Computed values

With AM05, we obtain for monoclinic CuAgGe4P6 (No. 8) (remark: doubtful: it includes the strain energy of another functional's geometry) a formation enthalpy of -0.04 eV per atom. Calculations on tetragonal TiTaNb2N4 (No. 99) with PET-OMat-S (machine-learned potential) yield a modulus of rigidity (Hill average) of 117.3 GPa, an E_VRH of 309.9 GPa, a stiffness matrix element C11 of 473.2 GPa, a stiffness matrix element C12 of 284.5 GPa, a stiffness matrix element C13 of 161.3 GPa and a stiffness matrix element C33 of 456.7 GPa. With DFT (r2SCAN), we obtain for Ni5AuSn6 (R-3) an atomic volume of 17.9 Å³/atom. Calculations on Na3TeF (Pm-3m) (-1.6% biaxial strain in the (001) plane) with HSE06+BSE yield a n(589 nm) with excitonic effects of 2.377. Calculations on monoclinic Ba2Lu2Ag2SeS5 (No. 8) with TM yield a directional harmonic mean hole mass ⟨1/mh*⟩⁻¹ of 0.537 m_0. Calculations on tetragonal TaNb2C3 (No. 129) with PET-OMat-S (machine-learned potential) yield a modulus of rigidity (Hill average) of 161.6 GPa, an E_VRH of 409.9 GPa, a stiffness matrix element C11 of 502.4 GPa, a stiffness matrix element C12 of 245.3 GPa, a stiffness matrix element C13 of 138.1 GPa and a stiffness matrix element C33 of 603.0 GPa. With DFT (r2SCAN), we obtain for tetragonal BaAl2Po4 (No. 97) an atomic volume of 38.7 Å³/atom. With DFT (r2SCAN), we obtain for cubic RbGaH4 (No. 216) a calculated min. direct gap of 5.362 eV. With rVV10, we obtain for monoclinic ZrVSe2Te2 (No. 10) an atomic volume of 26.3 Å³/atom. With DFT (r2SCAN), we obtain for trigonal YZrSnC (No. 164) a D_calc of 6.424 g cm⁻³, a mean nearest-neighbour distance of 2.576 angstrom, a unit-cell parameter a of 3.497 angstrom, a c-axis lattice parameter of 15.17 angstrom and a mean distance d_avg of the 3 nearest atoms from the Y site of 2.432 angstrom. Calculations on KLi2As (R3m) with PET-OMat-S (machine-learned potential) yield a stiffness matrix element C44 of 2.39 GPa and a Poisson's ratio (Voigt–Reuss–Hill average) of 0.255. With DFT (r2SCAN), we obtain for tetragonal Mo3Cu2Al (No. 123) (remark: doubtful) a phonon-limited basal-plane resistivity at 300 K of 15.54 μΩ·cm, a c-axis resistivity due to electron-phonon scattering at 300 K of 55.36 μΩ·cm, an electron-phonon coupling constant λ of 0.475 and an electronic mean free path ℓ at 300 K of 6.516 nm.